{"formula": "gas-phase reaction HiPr-amd → CH3CH(CH3)NHC(CH3)NH + CH3CHCH2", "case": "HiPr-amd: N,N'-diisopropylacetamidine", "xc": "optB88-vdW//PBE0-D3(BJ)", "remark": "not checked against measurements", "reaction enthalpy at 298 K [kJ mol⁻¹]": 71.0}
{"formula": "gas-phase reaction TiCp(OEt)3 → TiCp(OEt)2 + OEt", "xc": "a collision-limit estimate on PBE0-D3(BJ)", "remark": "not checked against measurements", "log10 of an upper bound on the high-pressure rate constant in s⁻¹ at 200 °C": -15.6, "log10 of an upper bound on the high-pressure rate constant in s⁻¹ at 300 °C": -9.3, "log10 of an upper bound on the high-pressure rate constant in s⁻¹ at 400 °C": -4.8}
{"formula": "the gas-phase reaction InI3 → InI2 + I", "xc": "a collision-limit estimate on CCSD(T)//PBE0-D3(BJ)", "remark": "not checked against measurements", "log10 of an upper bound on the high-pressure rate constant in s⁻¹ at 200 °C": -10.0, "log10 of an upper bound on the high-pressure rate constant in s⁻¹ at 300 °C": -5.2, "log10 of an upper bound on the high-pressure rate constant in s⁻¹ at 400 °C": -1.9}
{"formula": "an O vacancy near the interface of amorphous SiO2 on amorphous InGaZnO4", "case": "2.2 Å into the amorphous InGaZnO4 from interface 2, total charge 0, reaction: the O vacancy + H2 → 2 H on its cations", "xc": "HISS + transition-state theory with a kT/h prefactor", "remark": "one path at one site in one model; the products have a lower arrangement; not checked against measurements", "log10 of the ZPE-corrected reverse rate constant in s⁻¹ at 125 °C": -4.3, "log10 of the ZPE-corrected reverse rate constant in s⁻¹ at 400 °C": 3.0}
{"formula": "polar orthorhombic (Pca21) HfO2 with Al on 6.25% of the cation sites and compensating vacancies on 1.56% of the O sites, with the dopants filling adjacent cation planes in turn, normal to the polar phase's b axis", "case": "stress-free, Hf30Al2O63 cell, lowest unconstrained path found for polarization reversal in 32 formula units", "xc": "HSE06 on r2SCAN+rVV10 geometries", "computed bandgap (at the transition state) [eV]": 5.87}
{"formula": "aqueous conversion of [Cu(CH2N5)(H2O)] (linear, singlet, ligand bound by 1 ring N) to [Cu(CH2N5)(H2O)2] (T-shaped, singlet, ligand bound by 1 ring N)", "case": "balanced by liquid water; ligand, in any protonation state: 5-aminotetrazolate", "xc": "ωB97M-V/SMD//B3LYP-D4 with 12 explicit outer waters and a learned potential's vibrations", "remark": "not checked against measurements; unsure by about 10 kJ/mol", "standard ΔG at 25 °C [kJ mol⁻¹]": 1.0}
{"formula": "outward hopping of atomic O at the Pd(111) facet", "case": "1.7 O atoms/nm², from its most stable site up to 2.15 Å deep to that on the surface", "xc": "r2SCAN+rVV10 + harmonic transition-state theory on rescaled rev-vdW-DF2 geometries and vibrations", "log₁₀ k (T = 200 °C, k in s⁻¹)": 9.8, "log₁₀ k (T = 300 °C, k in s⁻¹)": 10.4, "log₁₀ k (T = 400 °C, k in s⁻¹)": 10.8}
{"formula": "surface reaction CH3NH* → CH3N* + H* on the Ni-terminated δ-Ni2Si(100) surface (axes b < a < c)", "xc": "r2SCAN+rVV10//rev-vdW-DF2", "remark": "the same calculation in rev-vdW-DF2 missed its lab check", "activation barrier relative to the adsorbed reactant [eV]": 1.52}